First-principles data

amorphous phase of InGaZnO4 (270 K/ps quench), Zn atom (neighbours O at 1.91, 1.99 and 2.03 Å; H at 1.69 Å; nearest metal In at 3.05 Å; 1.69 Å from the defect) at an O vacancy holding two H (charge +2; as one H on metal and a hydroxyl; the missing O was bonded to 1 In, 1 Ga and 2 Zn; nearest metals Ga at 1.8 Å, Zn at 2.1 Å, In at 2.3 Å, Zn at 2.5 Å and Zn at 3.3 Å) by HSE06 on r2SCAN geometries (remark: such values missed their lab check; a learned potential made the glass) -> ⁶⁷Zn quadrupolar coupling constant C_Q -21.0 MHz, electric field gradient asymmetry parameter 0.59
amorphous oxide of In and Zn in the atomic ratio 1:3, Zn atom (bonded to 4 O; 3.64 Å from the defect) at an O vacancy (charge +2; the missing O was bonded to 2 In and 2 Zn; nearest metals In at 1.6 Å, Zn at 2.8 Å, In at 2.8 Å, Zn at 3.2 Å and Zn at 3.2 Å) by HSE06 on r2SCAN geometries (remark: such values missed their lab check; a learned potential made the glass; includes a lasting rearrangement of the glass) -> ⁶⁷Zn quadrupolar coupling constant C_Q 21.8 MHz
amorphous In-Ga-Zn-O (In:Ga:Zn = 1:1:2), Zn atom (bonded to 4 O; 3.59 Å from the defect) at an O vacancy holding two H (charge +2; as one H on metal and a hydroxyl; the missing O was bonded to 1 In and 3 Zn; nearest metals Zn at 2.0 Å, Zn at 2.0 Å, In at 2.1 Å, Zn at 2.4 Å and Zn at 3.6 Å) by LAK on r2SCAN geometries (remark: such values missed their lab check; a learned potential made the glass) -> ⁶⁷Zn quadrupolar coupling constant C_Q -25.7 MHz
amorphous In-Ga-Zn-O (In:Ga:Zn = 1:1:4), Zn atom (bonded to 4 O; 3.34 Å from the defect) at an O vacancy (charge 0; the missing O was bonded to 4 Zn; nearest metals Zn at 1.5 Å, Zn at 1.8 Å, Zn at 1.9 Å, Zn at 3.2 Å and Zn at 3.3 Å) by LAK on r2SCAN geometries (remark: such values missed their lab check; a learned potential made the glass) -> ⁶⁷Zn quadrupolar coupling constant C_Q -34.8 MHz